orthorhombic InLa₃O₆ in Cmc2₁, hydrogen interstitial by r²SCAN, against HSE06's band edges → defect's donor level, below the conduction-band bottom 1.09 eV, defect's acceptor level, above the valence-band top 3.18 eV, defect's deepest level, from the nearer band edge 1.09 eV, formation energy of interstitial H⁺ at the valence-band top, from H2 gas -1.99 eV
rock-salt InAs in Fm-3m, (110) surface by r²SCAN+rVV10 → surface energy 0.7 J/m² [expt.: InAs (F-43m): surface energy 0.43 J/m² (single crystal, (110) face, indentation)]
CsSbClF3 in Pbca by r2SCAN → energy of formation -2.4 eV per atom
Ca24Mg7CdO32 in Fmmm by r²SCAN0 → calculated band gap 6.7 eV
tetragonal Cl₂Fe₂O₄Sr₃ in I4/mmm by r2SCAN → calculated least direct gap 1.79 eV
tetragonal In₄MgRh in I4/mcm, (110) face by RPBE → adsorption energy of C by RPBE 3.56 eV
cubic ordered CdSe₀.₇₅S₀.₂₅ in P-43m by r²SCAN+rVV10 → binding energy of a hydrogen-like donor 16.4 meV, orbital radius of a hydrogen-like donor 45.4 Å, static permittivity that screens a point charge 9.7
monoclinic Ge₃Se₂Te in Cm by r²SCAN+D4 → net moment 0.0 μB per atom